[DFT (PBEsol)] Zn2Y6Ga3Si in I4mm: mean atomic volume = 21.6 Å³/atom